At the G0W0@r2SCAN, before the exciton level, Ba₃Sr₃Bi₂N₂ (P6₃/mmc, hexagonal) shows a one-shot GW bandgap before subtracting the exciton binding energy of 1.50 eV. According to G0W0@r2SCAN, before the exciton, Al₁₁O₁₅N (P1, triclinic) has a one-shot GW bandgap before subtracting the exciton binding energy of 7.43 eV. According to G0W0@r2SCAN, before the exciton, CsPO3 (P21/c) has a one-shot GW bandgap before subtracting the exciton binding energy of 8.85 eV. According to G0W0@r2SCAN, before the exciton, Zr3WN6 (Cmc21) has a one-shot GW bandgap before subtracting the exciton binding energy of 2.56 eV. According to G0W0@r2SCAN, before the exciton, Zn₄BeS₅ (I4̄m2, tetragonal) has a one-shot GW bandgap before subtracting the exciton binding energy of 4.09 eV. At the G0W0@r2SCAN, before the exciton level, MgAl2GeN4 (Pmn21) shows a one-shot GW bandgap before subtracting the exciton binding energy of 5.51 eV. At the G0W0@r2SCAN, before the exciton level, Cs₂HfO₃ (Cmcm, orthorhombic) shows a one-shot GW bandgap before subtracting the exciton binding energy of 6.21 eV. At the G0W0@r2SCAN, before the exciton level, BaGa₂GeSe₆ (BGGSe) (P1, triclinic) shows a one-shot GW bandgap before subtracting the exciton binding energy of 3.28 eV. At the G0W0@r2SCAN, before the exciton level, K₂Mg₂Si₂O₇ (P3̄1m, trigonal) shows a one-shot GW bandgap before subtracting the exciton binding energy of 8.67 eV. According to G0W0@r2SCAN, before the exciton, Ba₂ZnSi₂O₇ (P4̄2₁m, tetragonal) has a one-shot GW bandgap before subtracting the exciton binding energy of 6.87 eV. At the G0W0@r2SCAN, before the exciton level, CsLi₂(OH)₃ (P2₁/m, monoclinic) shows a one-shot GW bandgap before subtracting the exciton binding energy of 7.68 eV. According to G0W0@r2SCAN, before the exciton, La₂O₂Te (lanthanum oxytelluride) (I4/mmm, tetragonal) has a one-shot GW bandgap before subtracting the exciton binding energy of 3.33 eV.